Compound, Symmetry, Theory, Density of states within about 0.4 eV of the Fermi level [states/eV per atom]
Al₂BiSbTi₈, P1̄, N12, 1.015